Simulation summary

## bilayer of α-In2Se3 (fourfold side down) on α-In2Se3 (fourfold side up) midway between AcBbA BcCaB and AcBbA CaAbC stacking, under -2% biaxial strain, stacking listed bottom to top, anions in uppercase
HSE06-D3(BJ) on r2SCAN+rVV10 geometries results
remark: not checked against measurements; a layer's own planes slip at some shifts, so it may keep its form only by symmetry; sensitive to the layer spacing, which this method didn't relax
ΔE relative to AcBbA BcCaB stacking: 26.97 meV per unit cell

## bilayer of α-In2Se3-type Ga2Se3 (fourfold side down) on α-In2Se3-type Ga2Se3 (fourfold side up) with its upper layer shifted 5/12 of the cell's long diagonal from AcBbA AbBcA stacking, sites lettered from the bottom, anions in capitals, AcBbA BcCaB is at 1/3
r2SCAN+rVV10 results
remark: not checked against measurements
ΔE relative to AcBbA BcCaB stacking: 8.03 meV per unit cell
vertical distance between the nearest atomic planes of adjacent layers: 3.361 angstrom
electrostatic potential offset between vacuum plateaus (top minus bottom): -13.3 mV